First-principles data

RuSr₃O₆ in R3̄ | PBEsol | ΔHf: -2.21 eV/atom
Au₄Pd₄Mg in I4/mmm | r2SCAN | ΔHf: -0.31 eV/atom
Li₃ClI₂ in Imm2 | HSE06 (remark: doubtful: it includes the strain energy of another functional's geometry) | ΔHf: -1.58 eV/atom
Sc₄AgLi₃Se₈ in P3̄m1 | AM05 (remark: doubtful: it includes the strain energy of another functional's geometry) | ΔHf: -1.53 eV/atom
CrNa₆S₄ in P6₃mc, ferromagnetic | PBEsol | ΔHf: -0.92 eV/atom
InY₄Te₂S in I4/mmm | PET-OMat-S (machine-learned potential) | ΔHf: -1.23 eV/atom
Ni₂YC₂ in Fddd | r2SCAN | ΔHf: -0.09 eV/atom
TiZr₂S₃Se₃ in R3 | vdW-DF3-opt2 (remark: doubtful: it includes the strain energy of another functional's geometry) | ΔHf: -1.46 eV/atom